DFT results

* ordered Sn0.25Ge0.375Si0.375 in R3m: LDA (remark: doubtful: it includes the strain energy of another functional's geometry) formation energy from the elements 0.1 eV atom⁻¹
* CuAgMnSbS4 in I-4: r²SCAN+rVV10 (remark: doubtful: it includes the strain energy of another functional's geometry) formation energy from the elements -0.4 eV atom⁻¹
* MgY3N in Pm-3m, (001) biaxial strain, ε = -1.5%: r²SCAN energy relative to the unstrained structure 5.094 meV per atom, half-trace of the in-plane stress tensor (compression negative) -2.413 GPa
* CoRh4Al5 in P4/m: HSE12s+SOC theoretical Eg 0.0 eV
* Mn2FeNi in Pmm2, under an applied pressure of 4 GPa: HSE06 (remark: without LO-TO splitting) highest-frequency Γ mode without LO–TO splitting 339 cm^-1
* HfTi2Ga in P4/mmm: PBEsol (ρλ)_ab 12.83 10⁻¹⁶ Ω m², out-of-plane (c-axis) ρλ product 11.54 10⁻¹⁶ Ω m², Hill-averaged Poisson ratio 0.269, longitudinal sound velocity vl (polycrystalline) 4.990 km/s, S-wave velocity of the polycrystalline material 2.805 km/s, Debye temperature (elastic) 362.4 K
* ordered Sn0.1Ge0.9 in Imm2: HSE06 V/N 24 Å³/atom
* Ag2Rh5 in I4/mmm: PET-MAD-S 1.6 (machine-learned potential) Hill-averaged shear modulus GH 87.73 GPa, isotropic Young's modulus in the Voigt–Reuss–Hill (VRH) scheme 225.8 GPa, elastic modulus C11 337.7 GPa, elastic modulus C12 79.64 GPa, elastic modulus C13 129.3 GPa, elastic modulus C33 241.7 GPa
* ScPt5P in P4/mmm: r²SCAN e-ph resistivity at room temperature (I ∥ ab) 18.25 μΩ·cm, c-axis electron-phonon resistivity at room temperature 13.72 μΩ·cm, EPC constant λ 0.182, electronic MFP λe (T = 300 K) 27.18 nm
* ordered Ba0.5Sr0.5Pb2Te3 in C2/m: HSE06 mean nearest-neighbour (NN) distance of strontium for a coordination number of 6 3.328 Å, mean nearest-neighbour (NN) distance of barium for a coordination number of 6 3.425 Å
* VNi3 in I4/mmm, keeping the TaNi3 lattice: PBEsol total magnetic moment per atom 0.0 μB/atom
* ordered CdS0.2Te0.8 in R3m, uniaxially strained by +0.8% along [1-100]: Stillinger-Weber (force field) energy relative to the unstrained structure 0.388 meV per atom, stress along the uniaxial loading direction (positive for tension) 0.495 GPa
* NaAlSbH in R3m: AK13 direction-averaged optical dielectric constant 5.522, static refractive index n(0) averaged over directions 2.350, birefringence (ne − no) -0.686
* BiTeF in P3m1, uniaxially strained by -0.8% along [11-20]: r²SCAN+D3(BJ)-ATM+SOC energy relative to the unstrained structure 0.313 meV per atom, stress along the uniaxial loading direction (positive for tension) -0.498 GPa
* calcium peroxide in C2/c: HSE06+BSE lowest direct exciton binding energy 3.106 eV, energy of the first bright exciton 4.648 eV
* Tl2PbGeBr6 in R3: r²SCAN harmonic mean of the directional hole effective masses 0.367 m0